Relaxed structures from a DFT study of SiClI adsorbed on Si-terminated Mo5Si3(110)

They can include metastable forms and reference structures, such as a clean host or a free molecule. Learned potentials proposed many of the starting structures, and made any amorphous part.

A slab (ClIMo30Si25), relaxed in rev-vdW-DF2 with the first 21 atoms held:
57
Lattice="10.0396 0 0 -0.743 10.012 0 0 0 25" pbc="T T F"
Si 9.141 0.834 6
Si 7.344 2.503 6
Si 5.547 4.172 6
Si 3.75 5.84 6
Si 1.953 7.509 6
Si 0.156 9.178 6
Mo 6.842 0.161 7.01
Mo 1.4 1.508 7.01
Mo 3.248 3.498 7.01
Mo 7.846 4.845 7.01
Mo -0.346 6.835 7.01
Mo 4.251 8.183 7.01
Si 4.121 0.834 7.129
Si 0.527 4.172 7.129
Si 6.973 7.509 7.129
Mo 8.93 2.409 8.058
Mo 5.758 2.597 8.058
Mo 5.335 5.746 8.058
Mo 2.164 5.935 8.058
Mo 1.741 9.083 8.058
Mo 8.61 9.272 8.058
Mo 5.006 0.012 9.436
Si 0.772 0.838 9.38
Si 7.458 0.824 9.405
Mo 3.238 1.654 9.418
Mo 1.407 3.354 9.425
Si 3.87 4.174 9.38
Si 7.223 4.169 9.381
Mo -0.354 4.99 9.426
Mo 7.855 6.689 9.419
Si 0.282 7.506 9.381
Si 3.636 7.519 9.405
Mo 6.087 8.331 9.437
Mo 8.933 2.414 10.724
Mo 5.746 2.575 10.732
Mo 5.346 5.767 10.731
Mo 2.159 5.931 10.724
Mo 1.763 9.097 10.732
Mo 8.59 9.26 10.731
Mo 1.406 1.515 11.734
Mo 3.242 3.492 11.734
Mo 7.848 4.852 11.737
Mo -0.352 6.832 11.737
Si 4.097 0.856 11.808
Si 0.526 4.173 11.834
Si 6.995 7.488 11.804
Mo 6.876 0.196 11.872
Mo 4.219 8.147 11.872
Si 5.545 4.169 12.747
Si 0.158 9.18 12.747
Si 9.174 0.835 12.774
Si 7.342 2.536 12.773
Si 3.751 5.808 12.774
Si 1.92 7.509 12.773
Si 5.171 9.182 13.939
Cl 6.356 8.081 15.278
I 4.442 0.536 15.448

A slab (ClIMo30Si25), relaxed in rev-vdW-DF2 with the first 21 atoms held:
57
Lattice="10.0396 0 0 -0.743 10.012 0 0 0 25" pbc="T T F"
Si 9.141 0.834 6
Si 7.344 2.503 6
Si 5.547 4.172 6
Si 3.75 5.84 6
Si 1.953 7.509 6
Si 0.156 9.178 6
Mo 6.842 0.161 7.01
Mo 1.4 1.508 7.01
Mo 3.248 3.498 7.01
Mo 7.846 4.845 7.01
Mo -0.346 6.835 7.01
Mo 4.251 8.183 7.01
Si 4.121 0.834 7.129
Si 0.527 4.172 7.129
Si 6.973 7.509 7.129
Mo 8.93 2.409 8.058
Mo 5.758 2.597 8.058
Mo 5.335 5.746 8.058
Mo 2.164 5.935 8.058
Mo 1.741 9.083 8.058
Mo 8.61 9.272 8.058
Mo 4.999 0.013 9.431
Si 0.758 0.848 9.379
Si 7.463 0.857 9.382
Mo 3.237 1.649 9.431
Mo 1.411 3.356 9.413
Si 3.897 4.168 9.382
Si 7.214 4.164 9.398
Mo -0.363 4.989 9.421
Mo 7.853 6.681 9.421
Si 0.278 7.507 9.372
Si 3.64 7.494 9.379
Mo 6.093 8.331 9.414
Mo 2.143 5.921 10.728
Mo 1.761 9.105 10.729
Mo 8.597 9.25 10.728
Mo 8.945 2.426 10.767
Mo 5.738 2.576 10.793
Mo 5.352 5.763 10.767
Mo 6.836 0.084 11.704
Mo 1.407 1.507 11.729
Mo 3.172 3.485 11.704
Mo -0.331 6.853 11.719
Mo 4.249 8.188 11.729
Si 4.126 0.839 11.85
Si 0.529 4.16 11.789
Mo 7.855 4.857 11.824
Si 6.96 7.51 11.789
Si 9.147 0.782 12.765
Si 7.357 2.387 12.802
Si 5.43 4.175 12.802
Si 3.698 5.843 12.765
Si 1.943 7.516 12.769
Si 0.163 9.169 12.768
I 8.392 5.435 14.589
Si 6.63 3.536 14.692
Cl 6.075 2.938 16.608
